First-principles data

NbWS2Se2, nanosheet, uniaxial strain εxx = -0.5%, x ∥ shortest lattice vector / GGA-PBEsol (remark: doubtful) / work function: 5.4 eV
MoTe2, nanosheet, both in-plane lattice constants changed by -1.5% / GGA-PBE / work function: 4.4 eV